LaZnPO (P4/nmm, #129) by DFT (PBE) -> hole mass (harmonic mean over directions) 0.418 m_e
otavite (CdCO3), biaxially strained by +4.5% in the (0001) plane, cell otherwise fixed by DFT (PBEsol) -> hole mass (harmonic mean over directions) 1.869 m_e, energy relative to the unstrained cell 35.36 meV/atom, mean in-plane stress, positive in tension 10.22 GPa
Sc3V3N8 (P-6) by DFT (PBEsol) -> hole mass (harmonic mean over directions) 1.179 m_e
ZrS2 (Pca2_1, #29), +1.5% strain along [100], no Poisson relaxation by rev-vdW-DF2 -> hole mass (harmonic mean over directions) 0.357 m_e